Task: estimate the transition-state theory on HSE06-D3(BJ)//r2SCAN+rVV10 result for the reaction N-H* + Ru(C6H6)(chd) → N-Ru(C6H6)(chd·H)* (Ru(C6H6)(chd) = (benzene)(1,3-cyclohexadiene)ruthenium) at a full inhibitor layer of acetylacetone (enol) (bound by Hacac + NH2* → C5H7O2* + NH3; 3.4 per nm²), less one molecule per cell, on amorphous Si3N4 with surface densities of 4.3 NH2 and 4.3 NH per nm² (1.16 nm² cell, gas at 10 Pa) (remark: not checked against measurements; a spectator ligand has slipped on or left its metal; an unconfirmed saddle; its edge-sharing tetrahedra may be unusually reactive; one patch of a glass that a learned potential made; the product can fall back, so it assumes a further step that takes 1 s; the slab has a lower form; with estimated vibrations).
Answer: log10 of the net rate per site in s⁻¹ at 150 °C, ignoring competing reactions -33.1, log10 of the net rate per site in s⁻¹ at 250 °C, ignoring competing reactions -29.7 and log10 of the net rate per site in s⁻¹ at 350 °C, ignoring competing reactions -27.4